DFT results

[PBEsol] Ag2 Ba1 S2 Se2 Si1 (space group Fmm2, No. 42) (remark: doubtful: the cell and its end members may not have kept one structure): enthalpy of mixing ΔH_mix from the I-42m end members BaAg2SiSe4 and BaAg2SiS4 = 6.969 meV/atom